DFT results

amorphous SiO2 with 4.1 OH per nm², reaction Ru(PhEt)(Et-chd) → Ru(PhEt)* + Et-chd (Ru(PhEt)(Et-chd) = (1-ethyl-1,4-cyclohexadiene)(ethylbenzene)ruthenium) at a full inhibitor layer of (dimethylamino)trimethylsilane (bound by SiMe3(NMe2) + H* → SiC3H9* + C2H7N; 2.8 per nm²), 1.45 nm² cell, gas at 10 Pa by transition-state theory on ωB97M-V//r²SCAN+rVV10 (remark: not checked against measurements; a higher saddle may lie on the way; crowded by its periodic images; from a constrained structure, not a true saddle; one patch of a glass that a learned potential made; the constraint may raise the top; the slab has a lower form; the top is only rough; with estimated vibrations) -> Arrhenius activation energy of the reaction from the adsorbed state (250 °C) 3.68 eV, log10 of the rate constant of the reaction from the adsorbed state in s⁻¹ (250 °C) -22.4
H-capped, bilayer-stepped (0001) surface of the 4H polytype of SiC, band of the bend of CH bonded to three Si (4 modes per cell) at the reacting site before the step H* + H* → H2(g) (at two neighbouring atoms of a step's edge (C-H and C-H); with very narrow terraces), 2.6 nm² per periodic cell by r²SCAN+rVV10 -> harmonic wavenumber (intensity-weighted mean) 957 cm-1, harmonic wavenumber with D in place of H 812 cm-1
gas-phase reaction PtCl2(CO)2 → PtCl2(CO) + CO by PBE0-D3(BJ) (remark: not checked against measurements) -> reaction enthalpy at 298 K 181.2 kJ/mol, reaction entropy at 298 K and 1 bar 159 J/(mol K)
the gas-phase dissociative ionization e⁻ + CrBr3 → CrBr2⁺ + Br + 2 e⁻ by ωB97M-V//ωB97X-D3(BJ) (remark: not checked against measurements) -> thermochemical threshold energy at 0 K 11.63 eV
adsorbed NH$_{3}$ on an unsupported MoS$_{2}$ monolayer, molecular adsorption, coverage 0.72 nm⁻² by RPA@PBEsol//r²SCAN+rVV10 (remark: not checked against measurements) -> adsorption energy (negative if bound) -0.09 eV
Ge(100)-(2×1), with one H on each dimer atom, ordered monolayer of the alkene C8H8 (Ge-H* + R-CH=CH2 → Ge-CH2CH2R*, R = phenyl), 3.13 molecules per nm², 2 per cell by rev-vdW-DF2 (remark: this kind of calculation missed its lab check; such changes were mostly too negative) -> change in work function on coating (the step in the vacuum level, with no band bending) -0.51 eV
2H-MoSe$_{2}$, As in an interstitial position by r²SCAN+rVV10 with HSE06 band edges (remark: a lower state may be missing) -> zero phonon line (electron capture at charge +2) 0.99 eV, relaxation energy (electron capture at charge +2) 0.03 eV, emission width at 300 K (electron capture at charge +2) 0.09 eV
(2×1)-reconstructed Si$_{0.5}$Ge$_{0.5}$(100) surface with each dimer atom capped by a single hydrogen atom, reaction Si-H* + Hf(NEtMe)4 → Si-Hf(NEtMe)3* + HNEtMe (ligand exchange on a hydrogen-ended surface), in-plane supercell area 1.22 nm² by HSE06-D3(BJ)//r²SCAN+rVV10 (remark: not checked against measurements; a lower path may exist; one random arrangement of the alloy) -> activation barrier (from the adsorbed state) 0.60 eV, transition-state energy (relative to the separated reactants) -0.44 eV, reverse barrier (from the adsorbed products) 0.42 eV, overall barrier (largest rise from any state to a later one, desorption included) 0.60 eV
aqueous Si–N bond hydrolysis in the silicon nitride model cluster Si(NH$_{2}$)$_{3}$-N(SiH$_{3}$)$_{2}$ with assistance from H$_{2}$PO$_{4}$⁻, associative pathway, 3 additional explicit waters, etchant concentration 1 mol/L by ωB97M-V/C-PCM//B3LYP-D4 (remark: this method missed its lab check; in ωB97M-V/SMD it lies below a neighboring minimum, so is no barrier from that side) -> Gibbs energy of the second transition state relative to the separated reactants (H transfer, 25 °C) 24.1 kJ/mol
D022 Al$_{3}$Nb, structure optimized with r2SCAN by LAK + Boltzmann transport with a constant mean free path (remark: not checked against measurements) -> transverse orbital magnetoresistance Δρ/ρ (averaged over three axes, with field times mean free path at 100 T nm) 2.8 %, transverse orbital magnetoresistance Δρ/ρ (averaged over three axes, with field times mean free path at 1000 T nm) 94 %, longitudinal orbital magnetoresistance Δρ/ρ (averaged over three axes, with field times mean free path at 100 T nm) 0.58 %, longitudinal orbital magnetoresistance Δρ/ρ (averaged over three axes, with field times mean free path at 1000 T nm) 7.9 %
gas-phase ligand-exchange reaction AlH(CH$_{3}$)$_{2}$ + Si$_{2}$H$_{6}$ → AlH$_{2}$(CH$_{3}$) + CH$_{3}$SiH$_{2}$SiH$_{3}$ by transition-state theory with Eckart tunneling on ωB97M-V//ωB97X-D3(BJ) (remark: not checked against measurements) -> log10 of the reaction probability per collision (100 °C, high-pressure limit) -18.6, log10 of the reaction probability per collision (200 °C, high-pressure limit) -15.8, log10 of the reaction probability per collision (300 °C, high-pressure limit) -14.1, log10 of the reaction probability per collision (400 °C, high-pressure limit) -12.8
clean TiN(100), reaction MoCl5 → MoCl4* + Cl* at a full inhibitor layer of methanethiol (bound by MeSH → CH3S* + ½ H2; 6.2 per nm²), in-plane cell area 1.78 nm² by optB88-vdW//r²SCAN+rVV10 (remark: not checked against measurements; other bonds change too) -> reaction energy (from the separated reactants to the adsorbed products) -2.27 eV
Ru(0001)-(2×2) with 0.25 ML of O in hcp sites, reacted SnCl4 (split into Cl3Sn (on O and Ru) and Cl (on Ru)), surface coverage 0.99 nm⁻² by r²SCAN on r²SCAN+rVV10 geometries (remark: other products may be lower) -> work function with the adsorbate 4.89 eV
corundum (Al$_{2}$O$_{3}$), defect pair of an O self-interstitial and Ga at the Al position, charge -2, atom: O with 4 Al at 1.87 to 1.92 Å and 4 O at 2.14 to 2.43 Å, part of the defect by r²SCAN ΔSCF (remark: such values missed their lab check) -> core-level O 1s binding-energy shift (relative to the perfect crystal) -2.12 eV, initial-state part of the O 1s shift (relative to the perfect crystal) -2.11 eV, final-state (screening) part of the O 1s shift (relative to the perfect crystal) -0.01 eV
MoP (P-6m2), slip by [0001] on (01-10) by r2SCAN meta-GGA (remark: not checked against measurements) -> unstable stacking fault energy (relaxed only along the normal) 1954 mJ/m², fraction of the slip at the energy's maximum (relaxed only along the normal) 0.5, greatest restoring stress (relaxed only along the normal) 22.14 GPa
Ag (#225), Ni replacing Ag at the peak of the γ-surface path for a 1/6[11$\bar{2}$] displacement on (111) by r2SCAN meta-GGA (remark: not checked against measurements) -> segregation energy (on the site nearest the fault plane, negative if bound) 0.032 eV, segregation energy (on the lowest site near the fault, negative if bound) 0.000 eV, change in the fault energy per 1% of sites (estimated for a dilute random solution) 0.6 mJ/m²
an isolated pair of neutral Se and Hg atoms, lowest electronic state found, relative to the separate atoms by scalar-relativistic Hartree-Fock (remark: not checked against measurements) -> interaction energy (1.4 Å apart) 38.60 eV, interaction energy (1.5 Å apart) 25.20 eV, interaction energy (1.6 Å apart) 16.43 eV, interaction energy (1.8 Å apart) 6.888 eV, interaction energy (2 Å apart) 2.905 eV, interaction energy (2.2 Å apart) 1.160 eV
gaseous triplet CuH(OH)Cl by ωB97X-D3(BJ) (remark: a species has a lower, rearranged form; a species is a high-lying triplet, not what would really form) -> dipole moment 2.56 D
InGaZnO$_{4}$ (amorphous), O atom (bonded to 1 Ga and 2 Zn at 1.82 to 1.97 Å), defect-free, melt-quenched sample 2 by LAK on r²SCAN geometries (remark: such values missed their lab check; a learned potential made the glass) -> quadrupole coupling C_Q of ¹⁷O 3.72 MHz
Mo (#229), (5 5 $\bar{2}$) face, unreconstructed (110) vicinal by r²SCAN+rVV10 on rescaled PBEsol geometries (remark: not checked against measurements) -> work function 4.23 eV
the reaction SiH3CH3* → SiH2CH3* + H* on Ru/Si-terminated CsCl-type RuSi(110) by RPBE//rev-vdW-DF2 (remark: not checked against measurements) -> reaction energy (each species adsorbed separately) 0.04 eV
Mo$_{3}$Si (#223), jump of one matrix molybdenum atom into an adjacent vacant molybdenum site, 2.99 Å hop along (0.5, 0.25, -0.25) in fractional coordinates by RPBE (remark: not checked against measurements) -> energy barrier 2.97 eV
sinoite (Si$_{2}$N$_{2}$O), defect pair of N on the O site and F at the O position, charge 0, atom: F with 2 Si at 1.78 Å, part of the defect by r2SCAN meta-GGA -> Bader charge of F (ground state) -0.92 e
LuPdGa$_{2}$ (#63), DFT-r2SCAN optimised structure, a$_{0}$ < c$_{0}$ < b$_{0}$ by HSE06 hybrid DFT -> product ρλ of resistivity and mean free path (constant mean free path, along a) 13.6 ×10⁻¹⁶ Ω m², product ρλ of resistivity and mean free path (constant mean free path, along b) 17.4 ×10⁻¹⁶ Ω m², product ρλ of resistivity and mean free path (constant mean free path, along c) 15.4 ×10⁻¹⁶ Ω m², product ρλ of resistivity and mean free path (constant mean free path, from the conductivity's mean over directions) 15.3 ×10⁻¹⁶ Ω m²